Simulation summary

SrNiO2 (strontium nickel oxide) (space group #63); PBEsol; electronic density of states near the Fermi level (within about 0.2 eV) 0.689 states/eV per atom; spin polarisation in the vicinity of the Fermi level -43.02 %; largest on-site spin moment 1.169 μ_B
Zn2PbSe4 (zinc lead selenide) (space group #121); r2SCAN; average volume per atom 26.2 Å³ per atom
hafnium silicon selenide (space group #129), +2% (100) biaxial strain; LDA; minimum optical phonon frequency ω_min at the Γ point (imaginary modes negative) 92.17 cm-1
MgSc3O (magnesium scandium oxide) (space group #65); MACE-MPA-0 (machine-learned potential); average volume per atom 18.5 Å³ per atom
Sc2CuAlO5 (scandium copper aluminum oxide) (space group #156), at the lattice parameters of Sc2CuGaO5; r²SCAN+rVV10; average nearest-neighbor distance 2.012 Å; mean distance d_avg of the 3 nearest atoms from the Al site 1.923 Å
Pb3SnSe2Te2 (space group #65); PBEsol; heat of formation -0.40 eV per atom
Mg2AgAlTe4 (magnesium silver aluminum telluride) (space group #121); DSH; calculated energy band gap 2.96 eV
SbGaS2Se (space group Cmc21); MACE-MPA-0+D3(BJ) (machine-learned potential) (remark: without LO-TO splitting); highest-frequency Γ mode without LO–TO splitting 336 cm-1
α-bismuth, +1.5% [11-20] uniaxial strain; PET-OMat-S (machine-learned potential); strain energy E_s 1.131 meV/atom; uniaxial tensile stress (negative in compression) 0.663 GPa
ZnSnSSe (space group P63mc), +0.5% biaxial strain in the (0001) plane; rev-vdW-DF2; electron band mass 0.43 m₀
Al8Sb7As (space group Fmm2); PBEsol; harmonic average of the effective mass of holes over crystal directions 0.179 m₀; G_H 29.78 GPa; Hill-averaged Young's modulus 75.81 GPa; ν_VRH 0.273; empirically predicted hardness H_V 4.496 GPa
TiNbMo5 intermetallic (space group #42); PBEsol; electronic density of states near the Fermi level (within about 0.2 eV) 0.787 states/eV per atom
Ba3Ag3AuIn2 (space group Cm), -1% biaxial strain in the (100) plane; r2SCAN; distance from Ag to its farthest first-shell neighbor 3.656 Å; out-of-plane strain ε_⊥ for the (100) orientation 1.105 %
Ga4In3P6As (space group #8), -2.25% (100) biaxial strain; r2SCAN; lattice parameter along the a axis 17.76 Å; b lattice parameter 3.915 Å; c 9.612 Å; mass density 4.736 g/cm^3; average nearest-neighbor distance 2.382 Å; shortest P–X distance (X in the first shell) 2.319 Å
PbSi8C (space group R3m); r2SCAN; heat of formation 0.37 eV per atom
Ni3Al4 intermetallic (space group #166); PBEsol; electronic density of states near the Fermi level (within about 0.2 eV) 0.494 states/eV per atom